CCSD(T)//ωB97X-D3(BJ) gives the dissociative (e,2e) reaction of gas-phase AlH2(NH3) leading to neutral AlH(NH3) and the H⁺ ion (remark: not checked against measurements) a thermodynamic energy threshold E_thr at 0 K of 16.10 eV. PBE0-D3(BJ)//ωB97X-D3(BJ) gives the gas-phase dissociative electron attachment e⁻ + MoCl(NCMe) → MoCl⁻ + MeCN (NCMe: acetonitrile) (remark: not checked against measurements; a ground state's spin is unsure) a thermodynamic energy threshold E_thr at 0 K of 0.35 eV. CCSD(T)//ωB97X-D3(BJ) gives the gas-phase ion-pair formation e⁻ + Si(NH2)(NMe2) → Si(NH2)⁺ + NMe2⁻ + e⁻ (remark: not checked against measurements) a thermodynamic energy threshold E_thr at 0 K of 10.10 eV. r²SCAN-D4//ωB97X-D3(BJ) gives the gas-phase reaction e + LuI → I⁺ + Lu + 2e (remark: not checked against measurements; includes a large, rough spin-orbit shift; an atom's spin-orbit lowering may be too small) a thermodynamic energy threshold E_thr at 0 K of 14.22 eV. r²SCAN-D4//ωB97X-D3(BJ) gives the gas-phase dissociative ionization e⁻ + BH(OEt) → BH + OEt⁺ (rearranged) + 2 e⁻ (remark: not checked against measurements) a thermodynamic energy threshold E_thr at 0 K of 11.81 eV. r²SCAN-D4//ωB97X-D3(BJ) predicts that the dissociative (e,2e) reaction of gas-phase InF3 leading to neutral InF2 and the F⁺ ion (remark: not checked against measurements) has a thermodynamic energy threshold E_thr at 0 K of 21.80 eV. B2GP-PLYP-D3(BJ)//ωB97X-D3(BJ) gives the gas-phase dissociative electron attachment e⁻ + TiCl3(StBu) → TiCl3 + StBu⁻ (remark: not checked against measurements) a thermodynamic energy threshold E_thr at 0 K of 1.09 eV. ωB97M-V//ωB97X-D3(BJ) gives the gas-phase ion-pair formation e⁻ + IrCp(py) → Ir(py)⁺ + Cp⁻ + e⁻ (py: pyridine) (remark: not checked against measurements) a thermodynamic energy threshold E_thr at 0 K of 9.69 eV. B2GP-PLYP-D3(BJ)//ωB97X-D3(BJ) gives the gas-phase dissociative ionization e⁻ + Sn(SiMe3)Cl3 → Sn(SiMe3)Cl2 + Cl⁺ + 2 e⁻ (remark: not checked against measurements) a thermodynamic energy threshold E_thr at 0 K of 16.56 eV. B2GP-PLYP-D3(BJ)//ωB97X-D3(BJ) gives the Cl-loss channel forming Al(SiH3)Cl⁻ in DEA to gaseous Al(SiH3)Cl2 (remark: not checked against measurements) a thermodynamic energy threshold E_thr at 0 K of 3.16 eV. ωB97M-V//ωB97X-D3(BJ) predicts that the polar dissociation of an isolated Hf(CF3)Cl3 molecule by electron impact to isomerized Hf(CF3)Cl2⁺ and Cl⁻ (remark: not checked against measurements) has a thermodynamic energy threshold E_thr at 0 K of 7.42 eV. PBE0-D3(BJ)//ωB97X-D3(BJ) gives the gas-phase dissociative ionization e⁻ + Ta(NEt2) → Ta⁺ + NEt2 + 2 e⁻ (remark: not checked against measurements; an atom's spin-orbit lowering may be too small) a thermodynamic energy threshold E_thr at 0 K of 10.92 eV. r²SCAN-D4//ωB97X-D3(BJ) predicts that electron-impact ion-pair formation from gas-phase SeOCl2 giving SeOCl⁺ and Cl⁻ (remark: not checked against measurements) has a thermodynamic energy threshold E_thr at 0 K of 8.27 eV. r²SCAN-D4//ωB97X-D3(BJ) predicts that the dissociative (e,2e) ionization of gas-phase SiH2(OH2) to H2O⁺ and neutral SiH2 (remark: not checked against measurements) has a thermodynamic energy threshold E_thr at 0 K of 13.04 eV. B2GP-PLYP-D3(BJ)//ωB97X-D3(BJ) gives the gas-phase dissociative ionization e⁻ + C4F10 → n-C4F9 + F⁺ + 2 e⁻ (parent molecule: decafluorobutane) (remark: this method's mean absolute error is over its lab check's limit) a thermodynamic energy threshold E_thr at 0 K of 22.54 eV. CCSD(T)//ωB97X-D3(BJ) predicts that electron-induced heterolytic cleavage of gas-phase BeF into the Be cation and the F anion (remark: not checked against measurements) has a thermodynamic energy threshold E_thr at 0 K of 11.74 eV.